Simulation summary

compound & symmetry & case & method & V/N [Å3/atom] \\
\hline
ordered GeS0.5Se0.25Te0.25 & I-4m2 & at 2 GPa & r²SCAN & 21.5 \\
Co3Ag2Cu & P3m1 & -1.6% isotropic strain within the (0001) plane & MACE-MPA-0 (machine-learned potential) & 13.4 \\
Fe5Ni & Cmmm & at 7.5 GPa & GGA-PBEsol & 10.6 \\
Co3Ni2Si10 & I4/mmm & - & PET-OMat-S (machine-learned potential) & 12.9 \\